Calculated properties

When Lu-doped antipolar orthorhombic Pbca HfO2 with 6.25% Lu on the cation sites and 1.56% charge-compensating O vacancies on the O sites (in-plane lattice fixed to the polar phase's (001) plane at -2% biaxial strain, most stable orientation of this phase, one Hf30Lu2O63 special quasirandom structure) is calculated with r2SCAN+rVV10, the effective coordination number (ECN) of Lu is 6.4, the d_mean(Lu), bond length is 2.214 Å, the effective coordination number (ECN) of Hf is 6.7, the d_mean(Hf), bond length is 2.131 Å, the effective coordination number (ECN) of O is 3.4 and the d_mean(O), bond length is 2.132 Å.